First-principles data

* Sc3Rh7P4 (#12): r2SCAN interband ε2 (0.5 eV) 54, interband ε2 (0.75 eV) 29, interband ε2 (1 eV) 26, interband ε2 (1.25 eV) 27, interband ε2 (1.5 eV) 25, interband ε2 (2 eV) 23
* La2Ni2Ga (#127): r2SCAN interband ε2 (3 eV) 13, interband ε2 (5 eV) 7.7
* TiAgIn2 (#123): r2SCAN interband ε2 (3 eV) 26, interband ε2 (5 eV) 5.2
* CaPd5Si2 (#71): r2SCAN interband ε2 (0.5 eV) 46, interband ε2 (0.75 eV) 46, interband ε2 (1 eV) 37, interband ε2 (1.25 eV) 28, interband ε2 (1.5 eV) 26, interband ε2 (2 eV) 16
* Ca3Zn (Pnma): r2SCAN interband ε2 (3 eV) 1.9, interband ε2 (5 eV) 3.2
* Sr3Ag4Ge4 (#71): r2SCAN interband ε2 (0.5 eV) 49, interband ε2 (0.75 eV) 30, interband ε2 (1 eV) 17, interband ε2 (1.25 eV) 15, interband ε2 (1.5 eV) 9.7, interband ε2 (2 eV) 8.9
* Sc4Pd2CuGa (#166): r2SCAN interband ε2 (0.5 eV) 99, interband ε2 (0.75 eV) 37, interband ε2 (1 eV) 15, interband ε2 (1.25 eV) 8.4, interband ε2 (1.5 eV) 7.0, interband ε2 (2 eV) 7.5
* Ba3In2Si4 (C2/m): r2SCAN interband ε2 (0.5 eV) 14, interband ε2 (0.75 eV) 11, interband ε2 (1 eV) 16, interband ε2 (1.25 eV) 13, interband ε2 (1.5 eV) 17, interband ε2 (2 eV) 17
* BaMg4In8 (#139): r2SCAN interband ε2 (0.5 eV) 124, interband ε2 (0.75 eV) 79, interband ε2 (1 eV) 50, interband ε2 (1.25 eV) 37, interband ε2 (1.5 eV) 29, interband ε2 (2 eV) 26
* SmRu2 (#227): r2SCAN interband ε2 (0.5 eV) 89, interband ε2 (0.75 eV) 69, interband ε2 (1 eV) 60, interband ε2 (1.25 eV) 55, interband ε2 (1.5 eV) 64, interband ε2 (2 eV) 37
* LaNiPdSb2 (#129): r2SCAN interband ε2 (0.5 eV) 62, interband ε2 (0.75 eV) 48, interband ε2 (1 eV) 29, interband ε2 (1.25 eV) 15, interband ε2 (1.5 eV) 16, interband ε2 (2 eV) 16
* ScHf4N5 (R-3m): r2SCAN interband ε2 (0.5 eV) 85, interband ε2 (0.75 eV) 20, interband ε2 (1 eV) 7.6, interband ε2 (1.25 eV) 3.7, interband ε2 (1.5 eV) 1.9, interband ε2 (2 eV) 0.66
* LaAuGa2Al (#44): r2SCAN interband ε2 (3 eV) 17, interband ε2 (5 eV) 7.5
* Au4Zn4Sn (#87): r2SCAN interband ε2 (3 eV) 6.8, interband ε2 (5 eV) 4.1
* BaIrAgGe (#129): r2SCAN interband ε2 (0.5 eV) 14, interband ε2 (0.75 eV) 25, interband ε2 (1 eV) 18, interband ε2 (1.25 eV) 15, interband ε2 (1.5 eV) 15, interband ε2 (2 eV) 14
* WPt8 (#139): r2SCAN interband ε2 (3 eV) 17, interband ε2 (5 eV) 6.6
* BaCu2As2 (#129): r2SCAN interband ε2 (0.5 eV) 47, interband ε2 (0.75 eV) 28, interband ε2 (1 eV) 9.4, interband ε2 (1.25 eV) 6.3, interband ε2 (1.5 eV) 5.4, interband ε2 (2 eV) 3.8
* NbRuPt2 (#123): r2SCAN interband ε2 (3 eV) 31, interband ε2 (5 eV) 9.0
* Pt9ZnSb2 (#123): r2SCAN interband ε2 (3 eV) 24, interband ε2 (5 eV) 7.7
* ScNb5Ru6 (#10): r2SCAN interband ε2 (3 eV) 29, interband ε2 (5 eV) 16
* Ru4Al3Si (#166): r2SCAN interband ε2 (3 eV) 12, interband ε2 (5 eV) 6.9
* Hf4TiIn3 (#123): r2SCAN interband ε2 (3 eV) 15, interband ε2 (5 eV) 10
* TaNb2B2 (#127): r2SCAN interband ε2 (0.5 eV) 37, interband ε2 (0.75 eV) 33, interband ε2 (1 eV) 33, interband ε2 (1.25 eV) 31, interband ε2 (1.5 eV) 28, interband ε2 (2 eV) 24
* Ni5SiP (#123): r2SCAN interband ε2 (0.5 eV) 43, interband ε2 (0.75 eV) 29, interband ε2 (1 eV) 55, interband ε2 (1.25 eV) 48, interband ε2 (1.5 eV) 38, interband ε2 (2 eV) 19
* Zr3Cu4P2 (#189): r2SCAN interband ε2 (0.5 eV) 31, interband ε2 (0.75 eV) 26, interband ε2 (1 eV) 22, interband ε2 (1.25 eV) 21, interband ε2 (1.5 eV) 20, interband ε2 (2 eV) 20
* Y2ZrRh2 (Immm): r2SCAN interband ε2 (3 eV) 14, interband ε2 (5 eV) 7.8
* TiPdAuAl (F-43m): r2SCAN interband ε2 (0.5 eV) 26, interband ε2 (0.75 eV) 39, interband ε2 (1 eV) 32, interband ε2 (1.25 eV) 18, interband ε2 (1.5 eV) 14, interband ε2 (2 eV) 12
* Y2GaSi3 (#44): r2SCAN interband ε2 (3 eV) 13, interband ε2 (5 eV) 9.1
* SmScSi (#139): r2SCAN interband ε2 (0.5 eV) 20, interband ε2 (0.75 eV) 19, interband ε2 (1 eV) 17, interband ε2 (1.25 eV) 17, interband ε2 (1.5 eV) 19, interband ε2 (2 eV) 19
* V5Co (Cmmm): r2SCAN interband ε2 (0.5 eV) 104, interband ε2 (0.75 eV) 63, interband ε2 (1 eV) 45, interband ε2 (1.25 eV) 37, interband ε2 (1.5 eV) 36, interband ε2 (2 eV) 28
* Ca8Au2Bi (#12): r2SCAN interband ε2 (0.5 eV) 52, interband ε2 (0.75 eV) 40, interband ε2 (1 eV) 29, interband ε2 (1.25 eV) 25, interband ε2 (1.5 eV) 19, interband ε2 (2 eV) 10
* MgNiP (#129): r2SCAN interband ε2 (0.5 eV) 31, interband ε2 (0.75 eV) 25, interband ε2 (1 eV) 25, interband ε2 (1.25 eV) 12, interband ε2 (1.5 eV) 5.8, interband ε2 (2 eV) 3.6